Computed values

Formula; Space group; System; Functional; Remark; Result
the reaction SiCl2I* → SiClI* + Cl* on Si-terminated ZrSi2(021) (axes c < a < b); -; -; rev-vdW-DF2; not checked against measurements; reaction energy relative to isolated adsorbed species, without coadsorbate interactions -0.74 eV
W(110) with 0.9 Cl/nm² on the terrace; -; etch step *WCl + *Cl → WCl2(g) (the W is an adatom, and takes Cl from the terrace), simulation cell with a 1.13 nm² cross-section parallel to the surface; r²SCAN+rVV10; -; transition-state Bader charge of the reacting Cl atom -0.66 e
gas-phase dissociative ionization e⁻ + Nb(NtBu)F2 → NbF2⁺ + NtBu + 2 e⁻; -; -; B2GP-PLYP-D3(BJ)//ωB97X-D3(BJ); not checked against measurements; 0 K thermochemical limit for the reaction 13.56 eV
cubic ruthenium aluminide (RuAl); #221; tantalum diffusion by exchange with a vacancy, replacing aluminum, with an aluminum-site vacancy as its partner; DFT-r2SCAN; "this method missed its lab check; the vacancy wasn't relaxed in its final electronic state"; activation energy of diffusion at a fixed vacancy concentration 4.32 eV
Si-Si bond cleavage in Si(SiH₃)F₂-SiH₃ (a cluster model of silicon) by HF in aqueous solution; -; 1 further explicit water, etchant at 1 mol/L, direct path with no adduct; LC-ωPBE-D3(BJ)/SMD//B3LYP-D4; "this method missed its lab check; the change with temperature is unreliable"; log10 of the per-bond transition state theory rate in s⁻¹ at 80 °C in 1 M etchant -7.4
amorphous Si₃N₄ with surface densities of 4.3 NH₂ and 4.3 NH per nm²; -; reaction NH2* + BuCCH → C6H9* + NH3 (BuCCH = 1-hexyne), surface cell area 1.16 nm², p = 10 Pa; transition-state theory on ωB97M-V//r²SCAN+rVV10; "r2SCAN+rVV10 missed its lab check on sticking probabilities; its edge-sharing tetrahedra may be unusually reactive; one patch of a glass that a learned potential made; the slab has a lower form; with estimated vibrations"; log k (base 10, k in s⁻¹) for the surface reaction from the adsorbed state at 250 °C -7.0
cubic indium arsenide (InAs); #216; interstitial sodium atom at a (110)-oriented antiphase boundary, after in-plane rigid-body translation from the ideal configuration, in the +1 charge state; DFT-r2SCAN; not checked against measurements; "defect–fault interaction energy at the energetically preferred fault site, negative if attractive 0.071 eV; minimum segregation energy among sites near the fault, negative if attractive -0.020 eV"
Cu native-oxide surrogate, Cu₂O(100) with 5.6 bridging OH per square nanometer; -; inhibitor layer of aniline (bound by aniline + OH* → C6H6N* + H2O), cell footprint 1.43 nm²; rev-vdW-DF2//r²SCAN+rVV10; r2SCAN+rVV10 missed its lab check on layers' densities and losses; saturation density of molecules, until sites are exhausted or further molecules bind over 0.5 eV more weakly than the first 4.2 molecules per nm²
aluminum nitride (AlN); -; O_N-V_N associate, charge -1, spin 1/2, about Cs symmetry, nucleus: N with 4 Al at 1.86 to 1.91 Å, 3.46 Å from the atom with the most spin, mean of 2 alike; r²SCAN on HSE06 geometries; -; "e²Qq/h (¹⁴N) 0.21 MHz; net unpaired spin inside the atomic Voronoi polyhedron 0.057 electrons"
anatase TiO2 with 1 Sr for Ti and 2 Ta for Ti in 8 formula units; -; lowest arrangement found, stress-free; DFT-PBEsol; "the same calculation in r2SCAN+rVV10 missed its lab check; these methods wrongly put other TiO2 phases below rutile"; energy with the rutile phase taken as zero -114.6 meV per formula unit
a Si dangling bond (backed by three N) with added H near the interface of SiO2 on Si3N4 (model 2); -; 2.3 Å into the amorphous Si3N4 from interface 1; HISS; "one site in one model; a lower structure may be missing; not checked against measurements"; DFT reaction energy of passivation against H₂ molecules, E_F at mid-gap in amorphous Si₃N₄ (negative values exothermic) -1.87 eV
clean ruthenium (0001) surface; -; "reaction HfCp(NMe2)3 → C11H22HfN3* + H* (by C-H scission; HfCp(NMe2)3 = (cyclopentadienyl)tris(dimethylamido)hafnium) at a full inhibitor layer of benzenethiol (bound by PhSH → C6H5* + S* + ½ H2; 1.9 per nm²), cell footprint 1.57 nm²"; r²SCAN+rVV10; the inhibitors move aside, over an unknown barrier; "interatomic distance between the reacting carbon and hydrogen atoms at the transition state 1.60 angstrom; interatomic distance between the reacting hydrogen and ruthenium atoms at the transition state 4.05 angstrom; interatomic distance between the reacting carbon and ruthenium atoms at the transition state 2.35 angstrom"
zinc-blende GeSi; F-43m; interstitial H, ordered model, charge +1; DFT-r2SCAN; rough, as an atom is too loosely held to be harmonic; "smallest eigenvalue of the on-site force-constant matrix of H 0.4 eV/Å²; intermediate principal on-site spring constant k_mid of hydrogen 0.4 eV/Å²; on-site force constant of H along the stiffest direction 15.1 eV/Å²"
beta-gallium oxide; #12; V_Ga-Hᵢ associate, charge -1, spin 1/2, on the Ga site with 4 O at a mean 1.84 Å, about Cs symmetry, nucleus: O with 2 Ga at 1.98 Å, with the most spin; DFT-HSE06; -; "¹⁷O principal hyperfine coupling constant (smallest in magnitude) 87.1 MHz; principal component of A(¹⁷O) with the second-largest magnitude 89.5 MHz; ¹⁷O principal hyperfine coupling constant (largest in magnitude) -318 MHz; core-polarisation term of the isotropic ¹⁷O HFCC 116 MHz"
a-InGaZnO (In:Ga:Zn = 4:1:1); -; "In atom (bonded to 5 O; 3.19 Å from the defect) at interstitial H (charge -1; as H on metal; nearest metals In at 1.8 Å, In at 2.0 Å, In at 2.4 Å, In at 3.2 Å and In at 3.6 Å)"; DFT-r2SCAN; "not checked against measurements; a learned potential made the glass; the structure isn't a minimum in HSE06; usually not the lowest form at this charge; includes a lasting rearrangement of the glass; without the cell's charged background, about 0.2 eV higher per unit of positive charge; with the core hole its sign may differ"; "initial-state In 1s core-level binding energy shift relative to the In average in the defect-free film 0.37 eV; initial-state In 1s core-level shift (CLS) from the same atom's binding energy in the pristine structure -0.16 eV"
atomic O adsorbed on TiN(111), with a full layer of F in the places of the next N; -; coverage 1.08 per nm²; vdW-DF2; "an idealized termination; a bond of the surface opens"; shortest bond length between an O atom of the adsorbate and an Ti atom of the surface 1.97 angstrom
w-AlN:B with B at 8.33% of cation sites; -; (0001) film, biaxial strain ε = +2%, one Al₄₄B₄N₄₈ quasirandom cell, no domain walls; r²SCAN+rVV10; not checked against measurements; "piezoelectric stress coefficient e33 1.88 C m⁻²; piezoelectric stress coefficient e31 -0.43 C m⁻²; piezoelectric stress coefficient e15 -0.06 C m⁻²; effective thin-film piezoelectric coefficient e31,f -1.04 C m⁻²"
a-InGaZnO₄ model prepared by cooling at 270 K/ps; -; Zn atom (bonded to 4 O at 1.94 to 2.08 Å), quenched structure 1, no defects; HSE06 on r²SCAN geometries; "such values missed their lab check; a learned potential made the glass"; ⁶⁷Zn quadrupolar coupling constant C_Q 18.1 MHz
SiF₂-adsorbed hydroxylated m-HfO₂ (1̄11) surface, 2.3 bridging and 2.3 terminal OH groups/nm²; -; undissociated, 0.76 molecules/nm²; rev-vdW-DF2//r²SCAN+rVV10; not checked against measurements; E_ad (negative values indicate attraction to the surface) -1.78 eV
rutile TiO2 with 1 Al for Ti and 1 Ta for Ti in 8 formula units; -; lowest arrangement found, (101) film clamped to the lattice of IrO2, space group P1, the ideal rutile cell's axes, single domain at 0 K and fixed strain; DFT-PBEsol; "the same calculation in r2SCAN+rVV10 missed its lab check; for one orientation of the dopants; r2SCAN+rVV10 missed a lab check of how strain shifts anatase's soft mode; undoped rutile TiO2 comes out much too soft"; "induced OOP polarization at 1 MV/cm (dielectrically softer sense) 11.83 μC/cm2; out-of-plane energy storage density at 1 MV/cm (softer polarity) 5.89 J/cm³"
two-atom system of uncharged O and Si in free space; -; most stable electronic state found, E = 0 for the dissociated atoms; scalar-relativistic ωB97M-V; not checked against measurements; "pair interaction energy at an interatomic distance of 0.8 Å 69.13 eV; pair interaction energy at an interatomic distance of 0.9 Å 35.79 eV; pair interaction energy at an interatomic distance of 1 Å 15.41 eV; pair interaction energy at an interatomic distance of 1.1 Å 3.573 eV; pair interaction energy at an interatomic distance of 1.2 Å -3.014 eV; pair interaction energy at an interatomic distance of 1.3 Å -6.433 eV"
amorphous Al₂O₃ with 7.2×10¹⁴ OH/cm²; -; "reaction [C3H4F3S]* + MoCl5 → Cl* + [C3H4F3S]MoCl4 at a full inhibitor layer of CF3C2H4SH (bound by CF3C2H4SH + OH* → C3H4SF3* + H2O; 2.7 per nm²), less one molecule per cell,, surface cell area 1.11 nm², p = 10 Pa"; transition-state theory on HSE06-D3(BJ)//r²SCAN+rVV10; "not checked against measurements; from a constrained structure, not a true saddle; one patch of a glass that a learned potential made; the products lie above the transition state; the slab has a lower form; with estimated vibrations"; "Arrhenius parameter E_a for the rate constant from the adsorbed state at 400 °C 0.59 eV; log k (base 10, k in s⁻¹) for the surface reaction from the adsorbed state at 400 °C 8.8; log10 of the reactive sticking coefficient at 400 °C 0.0"
a free-standing (110) film of 7 cation layers cut from tetragonal (P42/nmc) ZrO2; -; indexed on a 3.6 × 3.6 × 5.2 Å cell, bare; PBEsol on r²SCAN+rVV10 geometries; not checked against measurements; bulk energy of the parent phase with respect to monoclinic P21/c bulk 78.7 meV per cation
In-doped Σ3 (112)[11̄0] symmetric tilt grain boundary in bcc Mo; -; 1 solute atom per 0.73 nm²; DFT-r2SCAN; not checked against measurements; surface segregation energy from a substitutional site in bulk Mo, solute at its most stable site on either fracture surface (negative if bound) -2.29 eV
wurtzite cadmium selenide; -; point defect Nᵢ; DFT-HSE06; "a lower state may be missing; this method missed its lab check"; max. stable charge state q 1 e
interstitial H near the interface of HfO2/SiO2 on Si(110); -; 5.2 Å into the amorphous HfO2 from interface 3, the second interface of SiO2 with HfO2, bonded to 1 O at charge +1, bonded to 2 Hf at charge -1, Fermi level at the VBM of Si, against H2 molecules; DFT-r2SCAN; "one site in one model; its depth differs with its charge; not checked against measurements"; E_form(q = -1) 0.45 eV
a single Ir adatom on a free monolayer of MoS2, with one top S in 16 missing; -; unreacted with the surface; DFT-PBEsol; the same calculation in r2SCAN+rVV10 missed its lab check; energy released on adsorbing a free atom from vacuum (positive if exothermic) 6.16 eV
the gas-phase dissociative ionization e⁻ + SbMe3 → SbMe2 + CH3⁺ + 2 e⁻; -; -; PBE0-D3(BJ)//ωB97X-D3(BJ); not checked against measurements; 0 K thermochemical limit for the reaction 12.45 eV
gas-phase reaction SH2 → S + H2; -; -; ωB97M(2)//PBE0-D3(BJ); not checked against measurements; reaction enthalpy ΔH_r at T = 298 K 301.0 kJ mol⁻¹
interstitial O in amorphous In-Zn oxide (In:Zn = 5:1); -; at a site where it rests at charge 0 as a peroxide ion, with O bonded to Zn at 2.05 Å, In at 2.30 Å, In at 2.37 Å, and O bonded to In at 2.12 Å, In at 2.23 Å, In at 2.39 Å; DD-PBE0; "a learned potential made the glass; not checked against measurements, and a related check on crystals missed; a single hole may be bound too weakly; one site in one model; includes a lasting rearrangement of the glass"; effective two-electron correlation energy (U_eff) 0.63 eV
F_i in a-In-Ga-Zn-O (In:Ga:Zn = 1:1:4); -; at a site where it rests at charge -1 as a fluoride ion, with F bonded to Zn at 2.04 Å, Zn at 2.26 Å, Zn at 2.43 Å, In at 2.50 Å, Fermi level at the conduction band minimum, against ½F2; HISS; "a learned potential made the glass; not checked against measurements; one site in one model"; E_form, charge state -1 -3.89 eV
a-InGaZnO (In:Ga:Zn = 2:1:2); -; "O atom (bonded to 4 In; 3.16 Å from the defect) at interstitial H (charge +1; as a hydroxyl; nearest metals Ga at 2.3 Å, Ga at 2.5 Å, Zn at 2.7 Å, Ga at 3.3 Å and In at 3.3 Å)"; HSE06 on r²SCAN geometries; "such values missed their lab check; a learned potential made the glass; includes a lasting rearrangement of the glass"; ¹⁷O C_Q -1.23 MHz